- La2NiPd4As3 (space group P-4m2): DFT (r2SCAN) ρλ along the worst axis 69.9 ×10⁻¹⁶ Ω m²
- TiHf2C2 (space group #59): DFT (r2SCAN) ρλ along the worst axis 145 ×10⁻¹⁶ Ω m²